Simulation summary

Task: estimate the DFT-PBEsol result for the (11-20) facet of pilsenite (Bi4Te3) (8.9 Å thick film) (remark: doubtful: the gap is so narrow that the bands may be crossed or inverted).
Answer: calculated minimum vertical band gap 0.334 eV